Crystal, Space group, System, Theory, Remark, Result
ordered Cs₀.₇₅Rb₁.₂₅Se, "Pm, monoclinic", in the Cs₃Rb₅Te₄ lattice, GGA-PBEsol, -, min. optical phonon freq. at Γ (imag. as negative) 18.66 cm⁻¹
Zn3HgSe4, Cm, -, GGA-PBEsol, -, ΔHf -0.53 eV/atom
ZnInGaSe₄, "I4̄, tetragonal", -, r2SCAN+D4, without LO-TO splitting, top zone-centre optical mode 262 cm⁻¹
Hf₂N₂S, "Immm, orthorhombic", "-3.6% strain along the [010] axis, no transverse cell relaxation", HLE17, -, calculated Eg (direct) 2.488 eV
Ba₃GeN, "Pm3̄m, cubic", -, vdW-DF2, -, density of electronic states g(E) within roughly 0.2 eV on either side of the Fermi level 1.525 states/eV per atom; polycrystalline shear modulus in the Voigt-Reuss-Hill approximation 14.04 GPa; E_Hill 36.74 GPa; elastic stiffness constant C11 45.33 GPa; elastic stiffness constant C12 25.14 GPa; elastic stiffness constant C44 17.52 GPa
PbSiS₄, "I4̄, tetragonal", -, AM05, -, hole effective mass (harmonic mean over directions) 0.746 m_e
La₂NiGe₃, "Pmm2, orthorhombic", -, GGA-PBEsol, -, B0 87 GPa
MgSc₂HfO₆, "R3, rhombohedral", -, r²SCAN, -, V/N 11.6 Å^3/atom
MgPt₂Ni, "C2/m, monoclinic", -, r2SCAN+rVV10, -, magnetization M 0.27 μB per atom
ordered In₁.₅Ga₀.₅O₃, "R3, rhombohedral", -, r²SCAN, -, V/N 11.9 Å^3/atom
Ag₅F₄Br, "I4/m, tetragonal", -, GGA-PBEsol, -, density of electronic states g(E) within roughly 0.4 eV on either side of the Fermi level 0.274 states/eV per atom; elastic stiffness constant C11 91.60 GPa; elastic stiffness constant C12 82.89 GPa; elastic stiffness constant C13 38.36 GPa; elastic stiffness constant C33 84.00 GPa; elastic stiffness constant C44 -12.57 GPa
TaMn3Ge2C2, P3m1, -, SevenNet-l3i5 (machine-learned potential), -, polycrystalline shear modulus in the Voigt-Reuss-Hill approximation 52.66 GPa; E_Hill 143.7 GPa; elastic stiffness constant C11 253.9 GPa; elastic stiffness constant C12 156.6 GPa; elastic stiffness constant C13 143.3 GPa; elastic stiffness constant C33 208.3 GPa